DFT results

With r²SCAN, we obtain for orthorhombic EuGaBS4 (space group Ama2) (remark: the magnetic order is undecided) a largest atomic moment of 6.87 μB, a magnetisation of 0.55 T and a lead of parallel spins over the best other order of 0.0 meV per magnetic atom. Calculations on cubic K2LiCoF6 (space group Fm-3m) with r2SCAN+U yield a largest atomic moment of 3.15 μB, a magnetisation of 0.00 T and a lead of parallel spins over the best other order of -2 meV per magnetic atom. Calculations on orthorhombic Na2MnBr4 (space group Cmmm) with r2SCAN+U (remark: the magnetic order is undecided) yield a largest atomic moment of 4.59 μB, a magnetisation of 0.29 T and a lead of parallel spins over the best other order of 0.0 meV per magnetic atom. With r2SCAN+U, we obtain for RbPdCrF6 (space group Pnma) a largest atomic moment of 2.38 μB, a magnetisation of 0.09 T and a lead of parallel spins over the best other order of -33 meV per magnetic atom.